r²SCAN predicts that Ba4 O6 Pt1 [R-3c] has a computed energy band gap of 2.16 eV.